- CsFeSe2 (space group No. 12): r2SCAN+rVV10 crystallographic density D_x 4.65 g/cm3, ΔE vs. competing phases -66 meV atom⁻¹, cohesive energy 3.75 eV/atom
- MgBe2As2 (space group No. 164): DFT-r2SCAN crystallographic density D_x 4.02 g/cm3, ΔE vs. competing phases -64 meV atom⁻¹, cohesive energy 3.45 eV/atom
- Rb3Mn2Pd2F12 (space group No. 8): r2SCAN+U crystallographic density D_x 4.55 g/cm3, ΔE vs. competing phases 45 meV atom⁻¹
- AcRhTe (space group No. 198): r2SCAN+rVV10 crystallographic density D_x 9.34 g/cm3, ΔE vs. competing phases 268 meV atom⁻¹, cohesive energy 5.06 eV/atom, N(E_F) 0.13 per eV per atom
- molybdenum disulfide (space group No. 44): DFT-PBE crystallographic density D_x 4.60 g/cm3, ΔE vs. competing phases 231 meV atom⁻¹, cohesive energy 4.80 eV/atom, N(E_F) 0.21 per eV per atom; vs measured: MoS2 (P63/mmc): cohesive energy 5.18 eV per atom; MoS2 (molybdenite, P63/mmc): density 4.999 g/cm³
- Ba3SbI3 (space group Pmmm): r2SCAN+rVV10 crystallographic density D_x 4.46 g/cm3, cohesive energy 3.81 eV/atom
- Cu2PtSe6 (space group No. 58): DFT-r2SCAN crystallographic density D_x 7.33 g/cm3, ΔE vs. competing phases 45 meV atom⁻¹, cohesive energy 3.38 eV/atom
- MgIn2Se4 (space group Cmcm): r2SCAN+rVV10 crystallographic density D_x 4.71 g/cm3, cohesive energy 3.43 eV/atom
- KAgPdBr6 (space group No. 146): DFT-r2SCAN crystallographic density D_x 4.72 g/cm3, ΔE vs. competing phases 38 meV atom⁻¹, cohesive energy 2.47 eV/atom
- Rb2NaGdCl6 (space group No. 87): DFT-r2SCAN crystallographic density D_x 3.11 g/cm3, ΔE vs. competing phases 3 meV atom⁻¹, cohesive energy 3.85 eV/atom
- Fe2TaTe4 (space group No. 121): DFT-r2SCAN crystallographic density D_x 6.04 g/cm3, cohesive energy 3.96 eV/atom, N(E_F) 0.593 per eV per atom
- Ba2TiGeO6 (space group No. 225): DFT-r2SCAN crystallographic density D_x 6.61 g/cm3, ΔE vs. competing phases 71 meV atom⁻¹, cohesive energy 5.85 eV/atom
- Ca2Pt9B5 (space group No. 156): DFT-r2SCAN crystallographic density D_x 12.87 g/cm3, ΔE vs. competing phases 39 meV atom⁻¹, cohesive energy 5.95 eV/atom, N(E_F) 0.40 per eV per atom
- iodine (space group No. 229): DFT-PBE crystallographic density D_x 4.64 g/cm3, ΔE vs. competing phases 124 meV atom⁻¹, cohesive energy 1.20 eV/atom, N(E_F) 0.57 per eV per atom; vs measured: I (Cmce): density 5 g/cm³; I (orthorhombic, Cmce): cohesive energy 1.105 eV per atom (atomisation enthalpy at 298 K)
- Ti3O (space group P63/mcm): DFT-PBEsol crystallographic density D_x 4.92 g/cm3, N(E_F) 0.60 per eV per atom
- dicesium disulfide (space group No. 189): r2SCAN+rVV10 crystallographic density D_x 3.54 g/cm3, ΔE vs. competing phases 13 meV atom⁻¹, cohesive energy 3.08 eV/atom; vs measured: Cs2S2 (Immm): density 3.83 g/cm³
- RbAgCl2 (space group No. 205): DFT-r2SCAN crystallographic density D_x 3.42 g/cm3, ΔE vs. competing phases 60 meV atom⁻¹, cohesive energy 2.94 eV/atom
- NbNCl2 (space group No. 11): r2SCAN+rVV10 crystallographic density D_x 3.08 g/cm3, ΔE vs. competing phases 51 meV atom⁻¹, cohesive energy 4.90 eV/atom
- Mg2Rh (space group No. 139): DFT-r2SCAN crystallographic density D_x 4.97 g/cm3, ΔE vs. competing phases -38 meV atom⁻¹, cohesive energy 3.38 eV/atom, N(E_F) 0.30 per eV per atom
- K2MnTiCl6 (space group Pmc21): r2SCAN+U+rVV10 crystallographic density D_x 2.58 g/cm3, ΔE vs. competing phases 9 meV atom⁻¹
- Mn3SiN4 (space group P21): DFT-r2SCAN crystallographic density D_x 4.93 g/cm3, ΔE vs. competing phases 90 meV atom⁻¹, cohesive energy 4.91 eV/atom, N(E_F) 0.14 per eV per atom
- copper(I) iodide (space group No. 164): r2SCAN+rVV10 crystallographic density D_x 6.04 g/cm3, ΔE vs. competing phases 14 meV atom⁻¹, cohesive energy 2.97 eV/atom; vs measured: CuI (F-43m): density 5.62 g/cm³ (288 to 298 K), cohesive energy 2.65 eV per atom
- Pb3Te2Br2 (space group No. 166): optB86b-vdW crystallographic density D_x 7.08 g/cm3, ΔE vs. competing phases 24 meV atom⁻¹
- Ba4Mn3O10 (space group No. 64): DFT-r2SCAN crystallographic density D_x 6.11 g/cm3, ΔE vs. competing phases -10 meV atom⁻¹, cohesive energy 5.39 eV/atom
- barium thorate (space group No. 74): r2SCAN+rVV10 crystallographic density D_x 7.64 g/cm3, ΔE vs. competing phases 21 meV atom⁻¹, cohesive energy 7.10 eV/atom; vs measured: BaThO3 (phase not stated): density 7.66 g/cm³ (given as specific gravity)
- Mn2PdPt2 (space group No. 107): DFT-PBE crystallographic density D_x 13.64 g/cm3, ΔE vs. competing phases 15 meV atom⁻¹, cohesive energy 4.89 eV/atom, N(E_F) 0.45 per eV per atom
- HgMoO4 (space group C2/c): DFT-r2SCAN crystallographic density D_x 7.24 g/cm3, ΔE vs. competing phases -63 meV atom⁻¹, cohesive energy 4.49 eV/atom
- water (space group No. 102), spin polarization neglected: r2SCAN+rVV10 crystallographic density D_x 1.64 g/cm3, cohesive energy 3.57 eV/atom; vs measured: H2O (hexagonal, P63/mmc): cohesive energy 3.3365 eV per atom (0 K); H2O (ice, P63/mmc): density 0.93 g/cm³
- In3GaP4 (space group No. 215): DFT-r2SCAN crystallographic density D_x 4.60 g/cm3, ΔE vs. competing phases 19 meV atom⁻¹, cohesive energy 3.34 eV/atom
- Sc2Pb (space group No. 139): DFT-r2SCAN crystallographic density D_x 6.66 g/cm3, ΔE vs. competing phases 22 meV atom⁻¹, cohesive energy 4.13 eV/atom, N(E_F) 0.80 per eV per atom
- TiPt2 (space group No. 139): r2SCAN+D4 crystallographic density D_x 15.93 g/cm3, ΔE vs. competing phases 126 meV atom⁻¹, N(E_F) 0.53 per eV per atom
- ferric oxide (space group No. 15): r2SCAN+U crystallographic density D_x 4.85 g/cm3, ΔE vs. competing phases 39 meV atom⁻¹; vs measured: Fe2O3 (R-3c): density 5.12 g/cm³ (given as specific gravity)